Computed values

Formula  Method  Remark  std. dev. across sites of the relative energy of OH with two neighboring trapped electrons vs. the hydride (charge -1) [eV]
interstitial H in amorphous In-Al-Zn-O with an In:Al:Zn atomic ratio of 3:1:2  DD-PBE0  a learned potential made the glass; not checked against measurements; some of its traps are shallow in r2SCAN, and may ionise in a larger cell  0.34